Within PBEsol, PbSi5C6 (space group Cm, no. 8) is found to have a cell volume per atom of 11.4 Å^3/atom.